hcp-Ru asymmetric 70° (10 -6 -4 1)/(8 -6 -2 -9) grain boundary with S impurities, lowest arrangement found, 7.94 solute atoms per nm²
functional: RPBE
remark: not checked against measurements; the solute changed the boundary's structure; a lower structure may exist
E_seg relative to the most stable site in bulk Ru, averaged per solute atom (negative if bound): -2.74 eV